Simulation summary

Task: estimate the DFT-r2SCAN result for Nb5Mn4P4 (I4/m).
Answer: log moment slope with log volume 2.73 and hydrostatic bulk modulus 185 GPa

Task: estimate the DFT-r2SCAN result for Sc3CoC4 (Immm).
Answer: log moment slope with log volume 10.3 and hydrostatic bulk modulus 182 GPa

Task: estimate the DFT-r2SCAN result for CaGaF6 (Fm-3m).
Answer: log moment slope with log volume 0.01 and hydrostatic bulk modulus 60.1 GPa

Task: estimate the DFT-r2SCAN result for MnNi6Sb (P-6m2).
Answer: log moment slope with log volume 0.85 and hydrostatic bulk modulus 181 GPa

Q: What does DFT-r2SCAN give for SrLa(AsO4)2 (I-4)?
A: The log moment slope with log volume is 0.18 and the hydrostatic bulk modulus is 106 GPa.

Q: What does DFT-r2SCAN give for GdCo3B2 (P6/mmm)?
A: The log moment slope with log volume is 0.75 and the hydrostatic bulk modulus is 202 GPa.

Task: estimate the r2SCAN+rVV10 result for Ba3P (R-3m).
Answer: log moment slope with log volume -0.09 and hydrostatic bulk modulus 12.3 GPa

Task: estimate the DFT-r2SCAN result for Ti2Fe4Al3 (P-3m1).
Answer: log moment slope with log volume 4.24 and hydrostatic bulk modulus 158 GPa

Q: What does DFT-r2SCAN give for Y2Fe2B2C (C2/m)?
A: The log moment slope with log volume is 7.71 and the hydrostatic bulk modulus is 132 GPa.

Task: estimate the DFT-r2SCAN result for Sc2ZrCo9 (R-3m).
Answer: log moment slope with log volume 1.10 and hydrostatic bulk modulus 148 GPa

Task: estimate the r2SCAN+U result for CeCu3Cr4O12 (Im-3).
Answer: log moment slope with log volume 0.37 and hydrostatic bulk modulus 228 GPa

Q: What does DFT-r2SCAN give for YSc2ZrO (P4/mmm)?
A: The log moment slope with log volume is 3.89 and the hydrostatic bulk modulus is 76.9 GPa.

Q: What does DFT-r2SCAN give for Ba5Sr (Cmmm)?
A: The log moment slope with log volume is 0.61 and the hydrostatic bulk modulus is 8.8 GPa.

Task: estimate the r2SCAN+rVV10 result for La4BiSb2 (I-42d).
Answer: log moment slope with log volume 19.5 and hydrostatic bulk modulus 50.2 GPa

Q: What does r2SCAN+rVV10 give for Ba12InC18H4 (C2/m)?
A: The log moment slope with log volume is 1.02 and the hydrostatic bulk modulus is 44.4 GPa.

Q: What does DFT-r2SCAN give for WNi2Rh6 (C2/m)?
A: The log moment slope with log volume is 10.3 and the hydrostatic bulk modulus is 268 GPa.

Task: estimate the r2SCAN+U result for FeSnSbO6 (P4_2nm).
Answer: log moment slope with log volume 0.02 and hydrostatic bulk modulus 205 GPa

Q: What does DFT-r2SCAN give for CePdHg (P-62m)?
A: The log moment slope with log volume is 0.75 and the hydrostatic bulk modulus is 81.6 GPa.

Task: estimate the DFT-r2SCAN result for C14 Laves phase EuMg2.
Answer: log moment slope with log volume 0.02 and hydrostatic bulk modulus 28.8 GPa

Task: estimate the DFT-r2SCAN result for V4CrGa4 (I4/mmm).
Answer: log moment slope with log volume 3.89 and hydrostatic bulk modulus 132 GPa

Task: estimate the DFT-r2SCAN result for MnAu6In (C2/m).
Answer: log moment slope with log volume 0.19 and hydrostatic bulk modulus 128 GPa

Q: What does DFT-r2SCAN give for CoPd2Pt2 (I4/mmm)?
A: The log moment slope with log volume is -0.10 and the hydrostatic bulk modulus is 213 GPa.

Task: estimate the DFT-r2SCAN result for EuNi4B (P6/mmm).
Answer: log moment slope with log volume 0.28 and hydrostatic bulk modulus 150 GPa

Task: estimate the DFT-r2SCAN result for La2Y3Pd2 (C2/m).
Answer: log moment slope with log volume 2.33 and hydrostatic bulk modulus 47.7 GPa

Q: What does DFT-r2SCAN give for Fe2MnSi (P4/mmm)?
A: The log moment slope with log volume is 0.66 and the hydrostatic bulk modulus is 191 GPa.

Task: estimate the DFT-r2SCAN result for Mo3MnB4 (Pmm2).
Answer: log moment slope with log volume 1.68 and hydrostatic bulk modulus 289 GPa

Task: estimate the DFT-r2SCAN result for Zn3Ga2Cr12S24 (I-4m2).
Answer: log moment slope with log volume 0.38 and hydrostatic bulk modulus 86.1 GPa

Task: estimate the r2SCAN+rVV10 result for Y3Se2 (R-3m).
Answer: log moment slope with log volume -1.19 and hydrostatic bulk modulus 69.0 GPa

Task: estimate the DFT-r2SCAN result for NbWFe4 (F-43m).
Answer: log moment slope with log volume 1.06 and hydrostatic bulk modulus 206 GPa

Task: estimate the DFT-r2SCAN result for Nb3Fe (Pm-3n).
Answer: log moment slope with log volume 1.57 and hydrostatic bulk modulus 172 GPa

Task: estimate the DFT-r2SCAN result for MgTi5Zn6 (Immm).
Answer: log moment slope with log volume 1.08 and hydrostatic bulk modulus 103 GPa

Task: estimate the DFT-r2SCAN result for CrFe7 (I4/mmm).
Answer: log moment slope with log volume 0.91 and hydrostatic bulk modulus 154 GPa